Simulation summary

WC predicts that CaHgF2I2 (R-3m) has a volume of 25 Å³ per atom. AM05 gives a neutral Si vacancy (next to 1 Mo, 3 Nb, 9 Si and 1 Ti) in TiNb2MoSi8 (C222) (24-atom cell, from the pure elements) (remark: doubtful: it includes the strain energy of another functional's geometry) a formation energy of 2.3 eV. PBE+D3(BJ) predicts that the (110) surface of thortveitite-type Mg2As2O7 (film 5.2 angstroms in thickness) (remark: doubtful: it includes the strain energy of another functional's geometry) has a surface energy of 0.9 J/m². r2SCAN meta-GGA gives the (11-20) surface of MoWN2 (P-6m2) (film 7.1 angstroms in thickness) a work function of 4.5 eV. DFT (PBEsol) predicts that Ta2W3Mo (Cmm2) has a lattice constant a of 3.175 Å, a lattice constant b of 4.545 Å, a lattice constant c of 13.49 Å, a density of 17.22 g/cm³, a mean distance to the nearest neighbour of 2.724 Å and a shortest distance between two atoms of 2.696 Å. MACE-MPA-0 (machine-learned potential) gives Ge2CSi7 (P1) a volume of 19 Å³ per atom. PW91 predicts that the (001) surface of rock-salt YN (Fm-3m) (7.4 Å film) has an ionization potential of 3.2 eV. DFT (PBEsol) gives a 2D sheet of BiSb3Ta4Se16 a calculated band gap of 0.0 eV.